First-principles data

PdTiO2 [Pmma] / r²SCAN+U+rVV10 / calculated density 6.24 g/cc / energy relative to competing phases 116 meV atom⁻¹ / total DOS at the Fermi energy 0.34 per eV per atom
YSeF [R-3m, #166] / r²SCAN+rVV10 / calculated density 4.93 g/cc / E_coh per atom 5.84 eV per atom
Ta2Ni4Ir3Se [Immm, #71] / r²SCAN+rVV10 / calculated density 14.41 g/cc / E_coh per atom 6.68 eV per atom / total DOS at the Fermi energy 0.346 per eV per atom
Ag3ZnO2 [P31m, #157] / r²SCAN / calculated density 8.29 g/cc / energy relative to competing phases 31 meV atom⁻¹ / E_coh per atom 3.23 eV per atom / total DOS at the Fermi energy 0.10 per eV per atom